compound & space group & case & method & remark & result \\
\hline
TaMo₃(100) surface & No. 129 & 9.5-Å-thick slab & HSE & - & calculated E_gap 0.0 eV \\
CsVS₃ & - & (100)-oriented film, about 10 Å thick, orientation given in the ordered crystal's axes, with oxygen in place of the outermost sulfur & GGA-PBEsol & - & electron affinity 3.6 eV \\
K2ScRuO6 & Fm-3m & Lu substituting for Sc, 1 in 4 & AM05 & doubtful: it includes the strain energy of another functional's geometry & substitution energy 0.1 eV \\
Zr3MoRu2Si3 & Amm2 & (010) surface, 11.8 Å film & r²SCAN & - & mean distance to the closest neighbouring atom 2.563 Å; distance between the top and bottom atomic planes of the slab 10.47 Å; closest atom–atom distance 2.386 Å \\
MgAlScCd & No. 139 & - & r²SCAN & doubtful: the cell and its end members may not have kept one structure & mixing energy relative to Mg₂ScCd and Al₂ScCd in the I4/mmm structure 33.08 meV/atom \\
ScCu₅Ga₆Si & No. 1 & pair in the middle configuration & GGA-PBEsol & - & N(E) within ~0.4 eV of EF 0.271 states/eV per atom \\
In2TeS4 & I4/m & (100) surface, 3.6 Å film & GGA-PBEsol & - & E_vac − EF 6.2 eV \\
Ni9ZnSi2 & P4/mmm & - & r²SCAN & - & N(E) within ~0.4 eV of EF 0.638 states/eV per atom; near-EF spin polarization -43.73 %; maximum site-projected spin moment 0.480 Bohr magnetons \\
Ag₃AlGa₂S₆ & No. 157 & - & PET-OMAD-S (machine-learned potential) & - & formation energy -0.5 eV atom⁻¹ \\
FeIr₃Ga₂ & No. 123 & - & GGA-PBEsol & - & total magnetic moment per atom 0.7 μB/atom \\
Hf₂Pt₂S₃Se₅ & No. 8 & 2D form, 2L & optB88-vdW & doubtful & valence band maximum below the vacuum level 5.5 eV \\
Sc₂N(001) surface & No. 141 & 11.8-Å-thick slab & r²SCAN & - & mean distance to the closest neighbouring atom 2.209 Å; distance between the top and bottom atomic planes of the slab 9.847 Å; closest atom–atom distance 2.179 Å \\
TiIr₂In & No. 139 & neutral point defect Ti_Ir, 32-atom cell, μi = μi(pure element) & GGA-PBEsol & - & formation energy 0.9 eV \\
Fe3Ni2 & Pmna & (100) surface, 8.0 Å film & BEEF-vdW & - & E_vac − EF 4.9 eV \\
LaScGa₆ & No. 123 & point defect Hg_Ga (next to 8 Ga and 4 La), 1 out of 24 & PET-OMat-S (machine-learned potential) & - & substitution energy 0.3 eV \\
ScWCr₄ & No. 216 & neutral point defect v_Cr, 24-atom cell, μi = μi(pure element) & r2SCAN-L & doubtful: it includes the strain energy of another functional's geometry & formation energy 3.0 eV \\
TiSn₄Se₁₀ & No. 12 & 2D form, 1L nanosheet & HISS & - & calculated Eg^dir 1.602 eV \\
Ti3MoC4 & C2/m & - & r²SCAN & - & N(E) within ~0.2 eV of EF 0.312 states/eV per atom \\
Ti5Si3 & P63/mcm & Ru substituting for Ti (15-fold site), 1 in 20 & PET-OMat-S (machine-learned potential) & - & substitution energy 0.4 eV \\
ZrTi3Pd12 & P4/mmm & neutral Pd vacancy (site 3 of 5), 32-atom cell, from the pure elements & GGA-PBEsol & - & formation energy 2.4 eV \\
ZrFe₆P₄ & No. 187 & neutral point defect Fe_P (9-fold site), 33-atom supercell & MS0 & - & N(E) within ~0.4 eV of EF 0.472 states/eV per atom \\
Pd₇InGe₂(100) surface & No. 139 & 8.0-Å-thick slab & rev-vdW-DF2 & doubtful & N(E) within ~0.2 eV of EF 0.336 states/eV per atom \\
CaH₂F₄(010) surface & No. 70 & 10.1-Å-thick slab & r²SCAN & - & electron affinity 1.1 eV \\
ZrTiN₂(001) surface & No. 141 & 6.6-Å-thick slab & r²SCAN & - & γ_surf 1.5 J m⁻² \\
RhPtAg & No. 129 & - & WC & doubtful: it includes the strain energy of another functional's geometry & formation energy 0.0 eV atom⁻¹ \\
Mn₂Fe₄PdNi₅ & No. 10 & neutral point defect v_Fe (next to 2 Fe, 2 Mn and 8 Ni), 24-atom supercell & GGA-PBEsol & - & average displacement of first-nearest-neighbor atoms away from the defect site -0.032 Å; maximum host-atom displacement Δr_max 0.181 Å \\
NiAs-type AlP & P63/mmc & N substituting for P, 1 in 24 & r²SCAN & doubtful & N(E) within ~0.4 eV of EF 0.147 states/eV per atom \\
IrIn₈O₈ & No. 139 & point defect Ge_In (site 2 of 2), 1 out of 16 & GGA-PBEsol & doubtful & substitution energy -0.8 eV \\
BeCd₄SSe₄ & No. 160 & - & r²SCAN & - & electron band mass 0.13 mₑ \\
Pb₅S₄Te & No. 71 & - & PET-OMAD-S (machine-learned potential) & without LO-TO splitting & top zone-centre optical mode 209 cm^-1 \\
LaCuAuGe₂ & No. 119 & neutral point defect v_Cu, 25-atom cell, μi = μi(pure element) & vdW-DF-cx & doubtful: it includes the strain energy of another functional's geometry & formation energy 0.7 eV \\
AuAl(100) surface & No. 62 & 12.4-Å-thick slab & GGA-PBEsol & doubtful & N(E) within ~0.2 eV of EF 0.378 states/eV per atom \\